| Crystal | Space group | System | Method | Remark | Result |
|---|---|---|---|---|---|
| the reaction Al(C2H5)2F* → Al(C2H5)2* + F* on Al-terminated γ-TiAl(110) | - | - | RPBE//rev-vdW-DF2 | a reactant or product has no intact minimum | activation barrier from the adsorbed reactant 0.43 eV; energy of the transition state relative to the gas-phase reactant -0.17 eV |
| Ir | Fm-3m | Pb on Ir's site at the coherent twin boundary on (111) | RPBE on r²SCAN geometries | not checked against measurements | segregation energy (on the site nearest the fault plane, negative if bound) -0.107 eV |
| the reaction CCHCCHCHO* → CCHCCHCO* + H* on Ru(0001) | - | - | RPBE//rev-vdW-DF2 | not checked against measurements | reaction energy (each species adsorbed separately) -0.28 eV |
| interstitial hydrogen in amorphous gallium zinc oxide (Ga:Zn = 1:1) | - | structure 4, 162 atoms per cell | r²SCAN | a learned potential made the glass; not checked against measurements; the RPA puts such levels lower in energy | transition level below conduction band (+1/-1, between each charge's most stable site, counting only the hydride at -1) -0.49 eV; transition level below conduction band (+1/-1, between each charge's most stable site) -0.49 eV |
| titanium segregated at the Mo(110)∥N-terminated wz-AlN(000-1) coincidence interface | - | 0.84 nm² of interface per solute atom, surface cell ratio 6:5, relative rotation 19.5°, residual AlN strain 1.4% / -0.6% | RPBE | the same calculation in r2SCAN missed its lab check; an idealized interface, with no sites tried inside the AlN | Rice-Wang change in the work of separation per solute atom (negative if embrittling) (solute on the Mo fracture surface) 0.49 eV |
| aluminium nitride | - | N-site vacancy next to Li on the Al site, ground-state configuration in each charge state | DD-r²SCAN | not checked against measurements | lowest principal value of the elastic dipole (positive if it expands the crystal) (charge -1, Fermi level at the valence band top) -6.7 eV; middle principal value of the elastic dipole (positive if it expands the crystal) (charge -1, Fermi level at the valence band top) 4.2 eV; highest principal value of the elastic dipole (positive if it expands the crystal) (charge -1, Fermi level at the valence band top) 7.1 eV |
| LaCuSb2 | P4/nmm | r2SCAN-relaxed structure | LAK | without dispersion, so weakly bound layers or chains may lie too far apart | product ρλ of resistivity and mean free path (constant mean free path, along a) 15.6 ×10⁻¹⁶ Ω m²; product ρλ of resistivity and mean free path (constant mean free path, along c) 122 ×10⁻¹⁶ Ω m²; product ρλ of resistivity and mean free path (constant mean free path, from the conductivity's mean over directions) 22.0 ×10⁻¹⁶ Ω m² |
| LuNiB4 | Pbam | r2SCAN-relaxed structure, c < a < b | r²SCAN | - | product ρλ of resistivity and mean free path (constant mean free path, along a) 19.2 ×10⁻¹⁶ Ω m²; product ρλ of resistivity and mean free path (constant mean free path, along b) 32.0 ×10⁻¹⁶ Ω m²; product ρλ of resistivity and mean free path (constant mean free path, along c) 10.6 ×10⁻¹⁶ Ω m²; product ρλ of resistivity and mean free path (constant mean free path, from the conductivity's mean over directions) 16.9 ×10⁻¹⁶ Ω m² |
| gaseous In(PH3) | - | name: (phosphine)indium | B2GP-PLYP-D3(BJ)//ωB97X-D3(BJ) | not checked against measurements | vertical ionization energy 5.22 eV; adiabatic ionization energy 5.12 eV; vertical electron affinity 0.20 eV; adiabatic electron affinity 0.28 eV; anion vertical detachment energy 0.29 eV |
| amorphous In-Zn-O with In:Zn = 2:1 | - | O atom (bonded to 4 In at 2.17 to 2.23 Å), defect-free, melt-quenched sample 1 | r²SCAN | such values missed their lab check; a learned potential made the glass | quadrupole coupling C_Q of ¹⁷O -1.93 MHz; field-gradient asymmetry η 0.69 |
| amorphous InGaZnO4 generated with a cooling rate of 270 K/ps | - | Zn atom (bonded to 4 O; 2.63 Å from the defect) at an O vacancy holding one H (charge -1; as H on metal; the missing O was bonded to 2 In and 1 Ga; nearest metals Zn at 1.5 Å, In at 1.9 Å, Zn at 2.1 Å, Zn at 2.6 Å and Ga at 3.0 Å) | r²SCAN | not checked against measurements; a learned potential made the glass; metals trap two of the electrons, and in HSE06 such forms are almost never as stable as charge +1; includes a lasting rearrangement of the glass; without the cell's charged background, about 0.2 eV higher per unit of positive charge; with the core hole its sign may differ | initial-state Zn 1s binding-energy shift (relative to its element's mean in the defect-free film) 0.40 eV; initial-state Zn 1s binding-energy shift (relative to the same atom without the defect) 0.34 eV |
| O vacancy holding two H in amorphous In-Ga-Zn oxide (In:Ga:Zn = 3:1:1) | - | site mean | DD-PBE0 | a learned potential made the glass; not checked against measurements | lowest single-hop barrier (charge 0, H moves among the metals) 0.62 eV; lowest single-hop barrier (charge 0, from two H on metals to one H on metal and a hydroxyl) 1.35 eV |